Calculations on a magnesium dopant on a silicon site complexed with a vanadium dopant on a silicon site in 4H-SiC (4H polytype, charge +1, spin 1, on the hexagonal site of Si and the quasi-cubic site of Si, about Cs symmetry, nucleus: Si with 4 C at 1.85 to 1.88 Å, 1.85 Å from the atom with the most spin, mean of 2 alike) with DD-PBE0 on HSE06 geometries yield a net spin on the atom (in its Voronoi cell) of 0.005 electrons.
With PBEsol on HSE06 geometries, we obtain for Sc on Hf's site next to a vacancy of O in monoclinic HfO2 (P21/c) (charge +2, spin 1/2, on the O site with 3 Hf at a mean 2.08 Å, about C1 symmetry, nucleus: Hf with 7 O at 2.03 to 2.23 Å, 2.19 Å from the atom with the most spin) a net spin on the atom (in its Voronoi cell) of -0.007 electrons.